Computed values

[DFT-HSE06] N-decorated O vacancy near the interface of amorphous SiO2 on amorphous InGaZnO4 (interface model 2), 0.5 Å into the amorphous SiO2 from interface 2 (remark: one site in one model; includes a wider rearrangement of the stack; an unsure charge correction; this method missed its lab check): (+4/+3) charge transition level above the a-InGaZnO4 VBM = 0.91 eV